Calculated properties

monoclinic Ca<sub>2</sub>Tc<sub>3</sub>O<sub>8</sub> in C2/m, No. 12 was studied in r²SCAN shifted to the HSE06 gap, where its refractive index n at 589 nm for polarisation normal to (100) equals 2.15, its index of refraction for c-polarized light (589 nm) equals 2.39 and its index of refraction for b-polarized light (589 nm) equals 2.62. rhombohedral Y<sub>3</sub>Ag<sub>3</sub>ZrSe<sub>8</sub> in R-3m, No. 166 was studied in r²SCAN+rVV10, where its mean Ag Bader volume equals 19.4 Å^3, its mean Y Bader volume equals 15.1 Å^3, its mean Zr Bader volume equals 13.6 Å^3 and its mean Se Bader volume equals 31.9 Å^3.